DFT results

[LAK] WPCl (space group P-6m2, hexagonal): density of states within about 0.2 eV of the Fermi level = 0.585 states/eV per atom
[LDA] Hf2Nb2CN3 (space group Pm, monoclinic): density of states within about 0.2 eV of the Fermi level = 0.278 states/eV per atom
[rSCAN] VGa3 (space group Pm-3n, cubic), at a pressure of 15 GPa (remark: not the ground state): density of states within about 0.2 eV of the Fermi level = 0.635 states/eV per atom, spin polarisation near the Fermi level = 29.12 %, largest spin moment on one atom = 2.197 μB
[PBE] Be2Hf2AlSb (space group P-6m2, hexagonal): density of states within about 0.2 eV of the Fermi level = 0.164 states/eV per atom
[PBEsol] TiSnSe4, sheet: density of states within about 0.2 eV of the Fermi level = 0.201 states/eV per atom
[PBE] Y3ScCu4 (space group Im-3m, cubic), ε_biax = -3% in the (001) plane: density of states within about 0.2 eV of the Fermi level = 0.635 states/eV per atom, mean in-plane stress, positive in tension = -3.619 GPa
[PBE+D3(BJ)] CuSnO2 (space group P4mm, tetragonal), -2% strain applied along the [100] axis: density of states within about 0.2 eV of the Fermi level = 0.417 states/eV per atom, mean Fermi velocity = 3.481 10⁵ m/s, uniaxial stress, positive in tension = -2.663 GPa
[PBEsol] ordered Zr0.5Ti0.5Si (space group P21/m, monoclinic): density of states within about 0.2 eV of the Fermi level = 0.290 states/eV per atom
[PBEsol] TaNbTiSi6 (space group P2): density of states within about 0.2 eV of the Fermi level = 0.250 states/eV per atom
[r2SCAN+rVV10] TiPt2NiSi4 (space group Pm, monoclinic): density of states within about 0.2 eV of the Fermi level = 0.523 states/eV per atom
[r2SCAN] Pb2TiRuO6 (space group Pmm2, orthorhombic), ε_biax = +1.6% in the (001) plane (remark: doubtful: the k-mesh, or the interpolation on it, may be too coarse): density of states within about 0.2 eV of the Fermi level = 0.137 states/eV per atom, spin polarisation near the Fermi level = -67.99 %
[PBE] HfTi3Si2Ge2 (space group Pm, monoclinic), ε_biax = -0.75% in the (001) plane: density of states within about 0.2 eV of the Fermi level = 0.318 states/eV per atom